DFT results

Within DFT-r2SCAN, In4Pb3O9 in R32, no. 155 (same cell size and shape as Ba3In4O9) is found to have a directional harmonic mean hole mass ⟨1/m_h*⟩⁻¹ of 1.735 m_e. Within mBEEF, CsTaBr6 in C2/m (remark: doubtful) is found to have a directional harmonic mean hole mass ⟨1/m_h*⟩⁻¹ of 3.171 m_e. Within DFT-PBEsol, BiAu2Cs4P in Amm2, no. 38 is found to have a directional harmonic mean hole mass ⟨1/m_h*⟩⁻¹ of 0.884 m_e, a Voigt–Reuss–Hill shear modulus of 4.94 GPa, a VRH-averaged elastic modulus E of 13.42 GPa, a Voigt-Reuss-Hill Poisson ratio ν_VRH of 0.359 and a polycrystalline longitudinal sound velocity of 1.882 km/s. Within DFT-PBEsol, Cd3S2Te in Cm, no. 8 (biaxially strained by +3% in the (001) plane) is found to have a directional harmonic mean hole mass ⟨1/m_h*⟩⁻¹ of 0.263 m_e, a ΔE vs. the undeformed cell of 12.43 meV atom⁻¹ and a mean in-plane normal stress in the tension-positive convention of 2.489 GPa.